First-principles data

- Al2Cu4Sr [I4/mcm, #140]: r2SCAN reflection dip wavelength λ_dip 580 nm, reflectance at the dip minimum 43 %
- K5V3Cl12 [P-62m]: HSE06 calculated band gap 0.00 eV
- Te4VZr2 [C2/m, #12]: r²SCAN+rVV10 mean atoms-in-molecules (AIM) basin volume for Zr 15.8 Å3, mean atoms-in-molecules (AIM) basin volume for V 12.7 Å3, mean atoms-in-molecules (AIM) basin volume for Te 34.7 Å3
- Au2Mg2ScZn2 [R-3m, #166]: r2SCAN bare conduction-electron plasma energy Ep 4.71 eV, lowest bare plasma energy over all polarisations 2.91 eV, lowest plasmon excitation energy 11.61 eV, quasi-static Q_LSPR (−ε1/ε2) at 633 nm 0.53, solar absorptance of an opaque sample 37 %, visible light transmission (VLT) through a 10 nm film 35 %